When Ba₄Zr₃O₁₀ (space group I4/mmm) is calculated with DFT-r2SCAN, the density is 6.10 g/cm³, the energy above competing phases is 0 meV/atom and the cohesive energy is 6.66 eV/atom.
When ordered Hf₀.₅Ti₀.₅Ir₃ (space group P4/mmm) is calculated with DFT-r2SCAN, the density is 19.39 g/cm³, the energy above competing phases is 5 meV/atom, the cohesive energy is 7.53 eV/atom and the states at Fermi level is 0.67 per eV per atom.
When K₃SiTe₃ (space group C2/m) is calculated with r²SCAN+rVV10, the density is 3.43 g/cm³, the energy above competing phases is -83 meV/atom and the cohesive energy is 3.13 eV/atom. Experimentally, it has a density of 3.36 g/cm³ (monoclinic, directly measured).
We ran r²SCAN+rVV10 on Cd₂Sn₂Sb₃P (space group C2) and found that its density is 5.60 g/cm³, its energy above competing phases is 17 meV/atom and its cohesive energy is 2.75 eV/atom.
When Mn3Ni9Ga4 (space group P4/mmm) is calculated with DFT-r2SCAN, the density is 8.58 g/cm³, the energy above competing phases is 7 meV/atom, the cohesive energy is 4.29 eV/atom and the states at Fermi level is 0.37 per eV per atom.
We ran DFT-r2SCAN on Zr₃TlN (space group Pm-3m) and found that its density is 8.90 g/cm³, its energy above competing phases is 122 meV/atom, its cohesive energy is 5.63 eV/atom and its states at Fermi level is 0.85 per eV per atom.
When CaRhIn₄ (space group Pmma) is calculated with DFT-r2SCAN, the density is 7.24 g/cm³, the energy above competing phases is -6 meV/atom, the cohesive energy is 3.38 eV/atom and the states at Fermi level is 0.21 per eV per atom.
When Ag₃SnTe₃ (space group R-3) is calculated with r²SCAN+rVV10, the density is 6.39 g/cm³, the energy above competing phases is 119 meV/atom and the cohesive energy is 2.96 eV/atom.
When Hf₃Ge (space group P4₂/n) is calculated with DFT-r2SCAN, the density is 12.47 g/cm³, the energy above competing phases is 19 meV/atom, the cohesive energy is 6.26 eV/atom and the states at Fermi level is 0.76 per eV per atom.
We ran DFT-r2SCAN on Sr₂InTaO₆ (space group P2₁/c) and found that its density is 7.01 g/cm³, its energy above competing phases is -42 meV/atom and its cohesive energy is 6.08 eV/atom.
We ran r²SCAN+U on ScWO₄ (space group P2/c) and found that its density is 7.08 g/cm³ and its energy above competing phases is 35 meV/atom.
We ran DFT-r2SCAN on Au₄SiO₄ (space group P4₂/n) and found that its density is 10.96 g/cm³, its energy above competing phases is 215 meV/atom and its cohesive energy is 4.15 eV/atom.
When strontium hexahydroxozincate (space group P2₁/c) is calculated with r²SCAN+rVV10, the density is 4.06 g/cm³, the energy above competing phases is -14 meV/atom and the cohesive energy is 4.25 eV/atom.
We ran DFT-r2SCAN on ordered Mg₀.₅Cd₀.₅Ag (space group Fm-3m) and found that its density is 8.01 g/cm³, its energy above competing phases is -8 meV/atom, its cohesive energy is 2.28 eV/atom and its states at Fermi level is 0.26 per eV per atom.
We ran DFT-r2SCAN on Ta₈CN₇ (space group Fm-3m) and found that its density is 15.09 g/cm³, its energy above competing phases is 325 meV/atom, its cohesive energy is 7.50 eV/atom and its states at Fermi level is 0.40 per eV per atom.
We ran DFT-r2SCAN on TiSnO₄ (space group Cmmm) and found that its density is 5.67 g/cm³, its energy above competing phases is 25 meV/atom and its cohesive energy is 5.76 eV/atom.
When antiperovskite Y₃TlC is calculated with DFT-r2SCAN, the density is 6.78 g/cm³, the energy above competing phases is -165 meV/atom, the cohesive energy is 5.06 eV/atom and the states at Fermi level is 0.05 per eV per atom.
We ran DFT-r2SCAN on Mg9Ag11In4 (space group Cmmm) and found that its density is 6.77 g/cm³, its energy above competing phases is 37 meV/atom, its cohesive energy is 2.50 eV/atom and its states at Fermi level is 0.24 per eV per atom.
When Sc₄Ga₃Sn (space group Imm2) is calculated with DFT-r2SCAN, the density is 5.05 g/cm³, the energy above competing phases is 28 meV/atom, the cohesive energy is 4.15 eV/atom and the states at Fermi level is 0.76 per eV per atom.
We ran DFT-r2SCAN on LiSrBi (space group Pnma) and found that its density is 5.79 g/cm³, its energy above competing phases is -77 meV/atom and its cohesive energy is 2.89 eV/atom.
We ran DFT-r2SCAN on InAsO3 (space group R3m) and found that its density is 5.07 g/cm³, its energy above competing phases is 39 meV/atom and its cohesive energy is 4.28 eV/atom.
We ran DFT-r2SCAN on Sc₅Ir₂Ga₅ (space group Immm) and found that its density is 7.35 g/cm³, its energy above competing phases is 36 meV/atom, its cohesive energy is 4.86 eV/atom and its states at Fermi level is 0.61 per eV per atom.
We ran r²SCAN+U on ScV₂O₆ (space group Cm) and found that its density is 3.35 g/cm³ and its energy above competing phases is 54 meV/atom.
We ran DFT-r2SCAN on EuSnI₄ (space group P2/m) and found that its density is 4.79 g/cm³, its energy above competing phases is -1 meV/atom and its cohesive energy is 2.95 eV/atom.